Compound  Symmetry  Functional  Remark  Formation enthalpy [eV/atom]
GeBiGaSe4  I-4m2  DFT (PBEsol)  doubtful: it includes the strain energy of another functional's geometry  -0.20